When a (001) superlattice composed of the perovskites SrTiO3 and SrZrO3 (alternating 3 and 1 cation planes, zero stress) is calculated with DFT (LDA) (remark: not checked against measurements), the energy relative to 0.75 perovskite SrTiO3 + 0.25 perovskite SrZrO3 is 53.8 meV per formula unit.